r2SCAN + a Boltzmann size-effect model gives tetragonal Sc3MgRu2 in P4/mmm, no. 123 ((100)-oriented single crystal, current direction [010], completely diffuse boundary scattering at the surfaces) (remark: not checked against measurements; its bulk resistivity comes from a calculation that missed its lab check) a ρ(295 K) of a square wire, w = h = 5 nm of 28.2 uOhm cm, a ρ(295 K) of a square wire, w = h = 10 nm of 20.5 uOhm cm and a ρ(295 K) of a square wire, w = h = 20 nm of 16.5 uOhm cm.

r2SCAN + a Boltzmann size-effect model predicts that half-Heusler MgNiSb in F-43m, no. 216 ((111)-oriented single crystal, current direction [10-1], completely diffuse boundary scattering at the surfaces) (remark: not checked against measurements; its bulk resistivity comes from a calculation that missed its lab check) has a ρ(295 K) of a square wire, w = h = 5 nm of 32.0 uOhm cm, a ρ(295 K) of a square wire, w = h = 10 nm of 20.0 uOhm cm and a ρ(295 K) of a square wire, w = h = 20 nm of 14.0 uOhm cm.

r2SCAN + a Boltzmann size-effect model gives D0a Cu3Al (top surface (001), transport within that plane at right angles to [100], monocrystalline, completely diffuse boundary scattering, cell chosen with a < b) (remark: not checked against measurements; its bulk resistivity comes from a calculation that missed its lab check) a ρ(295 K) of a square wire, w = h = 5 nm of 20.9 uOhm cm, a ρ(295 K) of a square wire, w = h = 10 nm of 13.3 uOhm cm and a ρ(295 K) of a square wire, w = h = 20 nm of 9.28 uOhm cm.

RPBE + a Boltzmann size-effect model predicts that YCu2Si2 in I4/mmm (averaged over orientations, single crystal with fully diffuse surfaces) (remark: not checked against measurements; its bulk resistivity comes from a calculation that missed its lab check) has a ρ(295 K) of a square wire, w = h = 5 nm of 42.7 uOhm cm, a ρ(295 K) of a square wire, w = h = 10 nm of 26.7 uOhm cm, a ρ(295 K) of a square wire, w = h = 20 nm of 18.5 uOhm cm and a ρ(295 K) of a square wire, w = h = 50 nm of 13.6 uOhm cm.